Calculated properties

- Sc2RhPd [Fm-3m]: r²SCAN interband ε2 (3 eV) 6.4, interband ε2 (5 eV) 15